Computed values

Compound; Symmetry; Case; Theory; Electron band mass [m_e]
Sc2S3 (scandium sesquisulfide); P-3m1; 2D sheet, 1 monolayer; HSE06+D3; 0.72